First-principles data

[TASK] interstitial nitrogen near the interface of SiO2 on Si3N4, z = 1.2 Å into a-SiO2 (z = 0 at interface 1), nearest bonded atoms 1 N at q = +3 and 3 Si at q = -3 (remark: one site in one model; its rebonding leaves an atom further out short of a bond; the defect moves or rebonds away from this site; not converged with the cell's size; its depth differs with its charge; the same calculation in HSE06 missed its lab check): effective correlation energy U for defect charge q = +2 = 1.07 eV, effective correlation energy U for defect charge q = +1 = 0.36 eV
[r²SCAN+rVV10] (Mg, Ta)-codoped t-HfO2 (P42/nmc) with dopants on 3.12% and 6.25% of cation sites, respectively, stress-free, Hf29Ta2MgO64 SQS supercell, one configuration (remark: the tetragonal cell is distorted, and is tetragonal only on average): crystal density = 10.374 g cm⁻³
[BEEF-vdW on rev-vdW-DF2 geometries] clean copper (110) surface, ordered monolayer of the carboxylic acid C11H5F17O2 (R-COOH → RCOO* + ½ H2, R = 1H,1H,2H,2H-perfluorodecyl), Γ = 3.72 molecules nm⁻², 2/cell (remark: this kind of calculation missed its lab check; such changes were mostly too negative; a thicker slab binds a little more weakly): overlayer-induced change in work function ΔW = 1.57 eV
[HSE06 hybrid DFT] HfO2 (Pca21), Ti atom occupying a Hf lattice site, charge +1, spin 1/2, about C1 symmetry, nucleus: Hf with 7 O at 2.02 to 2.22 Å, 3.16 Å from the atom with the most spin (remark: hardly checked against measurements for such a metal; a lower, rearranged state exists; the electron may be partly the host's own; the isotropic part lacks core polarization): ¹⁷⁷Hf HFC principal value Aii (lowest in magnitude) = -4.72 MHz, ¹⁷⁷Hf principal hyperfine coupling constant (middle by magnitude) = -5.14 MHz, largest-magnitude principal value of the ¹⁷⁷Hf hyperfine tensor = -5.40 MHz
[optB86b-vdW on r²SCAN geometries] NbB2 (P6/mmm), vacancy-mediated Be diffusion, occupying the Nb lattice site, associated with a missing Nb atom (remark: not checked against measurements): solute–vacancy binding energy (positive = attractive) = 0.45 eV
[r²SCAN+rVV10] short-circuited Pt/o-Hf0.5Zr0.5O2/Pt heterostructure (polar Pca2_1 phase, all layers (111)-oriented), 6 cation planes thick, ordered alloy, fcc Pt strained to fit the film, abrupt single-domain model, polarization counted from cubic fluorite, with W in place of all the outermost cations and 1 O added for each outermost cation at its top interface, polarized toward the top interface, at the interface that the polarization points away from (remark: not checked against measurements; an electrode reconstructed; the film became distorted at an interface): number of contacts from film Zr to electrode Pt, normalized by interface area = 8.8 per nm², length of the shortest contact between zirconium in the film and platinum in the electrode = 3.07 Å, average Zr(film)–Pt(electrode) contact distance = 3.32 Å
[r2SCAN meta-GGA] W2C (P-31m), Ge atom occupying a W lattice site: partial charge on germanium from Bader analysis = 0.52 e, magnetic moment on the Ge atom = 0 μ_B, trace of the relaxation volume tensor = 1.0 Å3, nearest Ge–C separation = 2.15 Å, nearest Ge–W separation = 2.58 Å
[r2SCAN meta-GGA] titanium solute at the Σ5 (210)[001] coincidence-site-lattice symmetric tilt boundary in bcc tungsten, one impurity atom per 0.90 nm² (remark: only its sign was checked against measurements): Rice-Wang change in work of separation per solute atom, solute left in its as-cleaved position (negative if embrittling) = -0.16 eV, change in work of separation per unit area (solute left in its as-cleaved position) = -0.03 J/m²
[r²SCAN+rVV10] Si(111) with a monolayer of H (one on each outermost Si atom), etch step (*Si)2SiI2 + I2(g) → (*Si)SiI3 + *SiI (I2 breaking the Si-Si back bond; once the site has reacted with 1 HI), lateral cell size: 1.15 nm² (remark: other bonds change too; the saddle covers only part of the step): zero-point energy correction to the barrier relative to the adsorbed reactant = -0.03 eV, zero-point energy correction to the TS energy with respect to the isolated reactants = -0.02 eV
[RPBE//rev-vdW-DF2] scission of SiH3N(CH3)2* into N(CH3)2* and SiH3* on Si-terminated TiSi2 (111) in the C54 structure, precovered with 8.8 silicon atoms per nm², periodic surface cell of 1.36 square nanometres (remark: not checked against measurements): ΔE of reaction with adsorbates at infinite separation = -0.51 eV
[r²SCAN+rVV10//rev-vdW-DF2] *MoOCl3 → *MoOCl2 + *Cl on Mo5Si3(110) (Si-terminated) (remark: this method puts whole depositions too far uphill; a bond is so stretched that an adsorbate may be little more than its pieces): ΔE of reaction with adsorbates at infinite separation = -0.80 eV
[ωB97M-V//ωB97X-D3(BJ)] the gas-phase dissociation NbPhF4⁺ → NbPhF3 + F⁺ (remark: not checked against measurements): ΔE_diss(0 K) = 13.53 eV